First-principles data

At the r2SCAN level, rhombohedral PRu3U2 (R-3m, #166) shows a density of 13.78 g/cm^3, a formation energy ΔEcp relative to the most competing phases of 35 meV per atom, a cohesive energy of 6.17 eV/atom and a N(EF) of 0.66 per eV per atom.

According to r²SCAN+rVV10, orthorhombic AlAs2K2Na (Ibam, #72) has a density of 2.89 g/cm^3, a formation energy ΔEcp relative to the most competing phases of -64 meV per atom and a cohesive energy of 2.87 eV/atom. In the lab, AlAs2K2Na (Ibam) shows a density of 2.85 g/cm³ (orthorhombic, X-ray density).

According to r2SCAN, tetragonal NV8 (P4_2/mnm, #136) has a density of 6.28 g/cm^3, a formation energy ΔEcp relative to the most competing phases of -13 meV per atom, a cohesive energy of 5.07 eV/atom and a N(EF) of 0.95 per eV per atom.

According to r²SCAN+U, orthorhombic GdGe2MnO7 (Cmme, #67) has a density of 6.17 g/cm^3 and a formation energy ΔEcp relative to the most competing phases of -1 meV per atom.

At the r2SCAN level, Th3Te4 (Cmmm) shows a density of 8.17 g/cm^3, a formation energy ΔEcp relative to the most competing phases of 30 meV per atom, a cohesive energy of 5.16 eV/atom and a N(EF) of 0.67 per eV per atom.

At the r²SCAN+rVV10 level, orthorhombic AsInSe (Cmc2_1, #36) shows a density of 5.00 g/cm^3, a formation energy ΔEcp relative to the most competing phases of 60 meV per atom and a cohesive energy of 3.20 eV/atom.

At the r2SCAN level, tetragonal Ag5B3 (I4/mcm, #140) shows a density of 8.96 g/cm^3, a formation energy ΔEcp relative to the most competing phases of 656 meV per atom, a cohesive energy of 3.46 eV/atom and a N(EF) of 0.17 per eV per atom.

According to r2SCAN, La4Ni3O10 (I4/mmm) has a density of 7.23 g/cm^3, a formation energy ΔEcp relative to the most competing phases of 10 meV per atom, a cohesive energy of 6.10 eV/atom and a N(EF) of 0.09 per eV per atom. Experimentally, La4Ni3O10 (Fmmm) has a density of 7.16 g/cm³ (powder, 298 K, from literature cell parameters, X-ray density).

According to r2SCAN, orthorhombic O7Rb2Sn3 (Pnma, #62) has a density of 5.97 g/cm^3, a formation energy ΔEcp relative to the most competing phases of -38 meV per atom and a cohesive energy of 4.45 eV/atom.

According to r2SCAN, Y4RuIn3 (Im-3m) has a density of 6.75 g/cm^3, a formation energy ΔEcp relative to the most competing phases of 90 meV per atom and a N(EF) of 0.77 per eV per atom.

At the r2SCAN level, tetragonal CaGa2Mg4 (P4_2/mnm, #136) shows a density of 2.92 g/cm^3, a formation energy ΔEcp relative to the most competing phases of 16 meV per atom, a cohesive energy of 2.33 eV/atom and a N(EF) of 0.44 per eV per atom.

According to r2SCAN, ScHf2C3 (P-3m1) has a density of 9.63 g/cm^3, a formation energy ΔEcp relative to the most competing phases of 73 meV per atom, a cohesive energy of 7.45 eV/atom and a N(EF) of 0.32 per eV per atom.